Computed values

compound	space group	case	method	result
Ta2WSe4Te2	P3m1	neutral Se vacancy (site 3 of 4), 36-atom cell	r²SCAN+rVV10	mean radial displacement of the defect's first coordination shell (positive outward) 0.249 Å; maximum host-atom displacement 0.587 Å
BeTlCl3	C2/m	(110) facet, thickness t = 6.8 Å	HSE	computed energy gap 5.6 eV
Y3PtAl3Ge2	P-62m	-	GGA-PBEsol	elastic stiffness c33 196.6 GPa; elastic stiffness c44 94.64 GPa; Poisson's ratio (Voigt–Reuss–Hill average) 0.242; longitudinal wave speed c_L in a polycrystal 5.277 km/s; transverse sound velocity v_t of the polycrystalline aggregate 3.077 km/s; θ_D^el 378.8 K
RuRh2Pt	I-4m2	-	r²SCAN	density of states N(E) averaged over approximately E_F ± 0.2 eV 1.169 states/eV per atom; average band velocity magnitude at E_F 4.613 10⁵ m/s